At the PET-OMat-S (machine-learned potential) level, HfZrAl2N4 (R3m) (remark: without LO-TO splitting) shows a top optical phonon of 714 cm⁻¹.
At the HSE06 level, LuMoO₄ (C2/c, #15) shows a net moment of 0.2 μB per atom.
At the BEEF-vdW level, Zr₃Rh₂PdAlIn₂ (Amm2, #38) ((001) in-plane biaxial strain of -2%) shows a computed band gap of 0.0 eV.
According to OFR2, Zr4N3 (Cmmm) (+2.4% biaxial strain in the (001) plane) has a density of states within about 0.2 eV of the Fermi level of 0.452 states/eV per atom.
At the rev-vdW-DF2 level, ZnWO4 (C2/c) (remark: doubtful) shows a mean electron mass of 5.37 electron masses.
At the EAM (force field) level, Co4PtNi4 (I4/mmm) (+1.2% uniaxial strain along [100]) shows a volume of 11 Å³ per atom.
According to r²SCAN, Sc₂FeZn₄Ge₂ (I4/mmm, #139) (with the lattice vectors of Sc₂FeAl₄Ge₂) has an elastic constant C13 of 75.51 GPa, an elastic constant C33 of 156.4 GPa, an elastic constant C44 of 51.38 GPa, a largest spin moment on one atom of 2.557 μB, a Poisson's ratio (Hill average) of 0.278 and a longitudinal speed of sound in a polycrystal of 5.079 km/s.
At the MACE-MPA-0 (machine-learned potential) level, Ta₂W₆NbCr (Amm2, #38) shows a lowest optical phonon at the zone centre (negative if imaginary) of 70.21 cm⁻¹.